- Sn2Si2CGe3 [Amm2]: GGA-PBEsol lowest ω_opt(Γ) (< 0 if imaginary) 41.34 cm-1
- TiNbAu [P4/nmm]: GGA-PBEsol lowest ω_opt(Γ) (< 0 if imaginary) 83.54 cm-1, phonon-limited basal-plane resistivity at 300 K 21.29 uOhm cm, e-ph resistivity at 300 K (I ∥ c) 42.42 uOhm cm, EPC constant λ 0.557, electronic mean free path ℓ at 300 K 3.963 nm
- CaMgC4 [Cmmm]: GGA-PBEsol lowest ω_opt(Γ) (< 0 if imaginary) -140.0 cm-1, ε∞ (isotropic average) 4.000, isotropically averaged refractive index n(λ → ∞) 2.000
- La4In4SeS [C2/m]: r2SCAN meta-GGA lowest ω_opt(Γ) (< 0 if imaginary) 55.92 cm-1
- Sn4S7Se [R3m], at 3 GPa: r2SCAN meta-GGA lowest ω_opt(Γ) (< 0 if imaginary) 60.19 cm-1, lattice thermal conductivity at 300 K, averaged over x, y and z 7.114 W/mK, in-plane (⊥ c) lattice thermal conductivity at 300 K 6.930 W/mK, c-axis lattice thermal conductivity at 300 K 7.482 W/mK, orientation-averaged phonon thermal conductivity at 300 K for isotopically pure material 7.255 W/mK
- LiZnSH [R-3m]: GGA-PBEsol lowest ω_opt(Γ) (< 0 if imaginary) 61.64 cm-1, ε∞ (isotropic average) 5.176, isotropically averaged refractive index n(λ → ∞) 2.275, Δn (ne − no) -0.139
- Au3AgCu2 [P4/mmm]: EAM (force field) lowest ω_opt(Γ) (< 0 if imaginary) 49.31 cm-1
- Li2AgBiBr6 [R3], on the lattice of Li2AgBiCl6: r2SCAN meta-GGA lowest ω_opt(Γ) (< 0 if imaginary) 36.94 cm-1, ε∞ (isotropic average) 4.904, isotropically averaged refractive index n(λ → ∞) 2.215, Δn (ne − no) -0.067
- tellurium disulfide [R-3m], -2% biaxial strain in the (0001) plane: rVV10 lowest ω_opt(Γ) (< 0 if imaginary) 80.47 cm-1
- CaHfNb2B8 [Immm]: PET-OMat-S (machine-learned potential) lowest ω_opt(Γ) (< 0 if imaginary) 159.4 cm-1
- Sn4PbGeS2Te4 [Cm]: r2SCAN meta-GGA lowest ω_opt(Γ) (< 0 if imaginary) 35.53 cm-1
- RbKPdBr4 [Pmmm], at 1.5 GPa: PET-MAD-S 1.6 (machine-learned potential) lowest ω_opt(Γ) (< 0 if imaginary) 65.77 cm-1
- NaTbO2 [I41/amd]: r2SCAN meta-GGA lowest ω_opt(Γ) (< 0 if imaginary) 78.89 cm-1
- magnesium germanium arsenide [I-42d], at 1.5 GPa: LDA+SOC lowest ω_opt(Γ) (< 0 if imaginary) 59.25 cm-1
- RhPdCuAl [F-43m]: PET-MAD-S 1.6 (machine-learned potential) lowest ω_opt(Γ) (< 0 if imaginary) 174.3 cm-1
- In4Al2P3Sb3 [P3m1], +1.6% uniaxial strain along [11-20]: r2SCAN meta-GGA lowest ω_opt(Γ) (< 0 if imaginary) 27.01 cm-1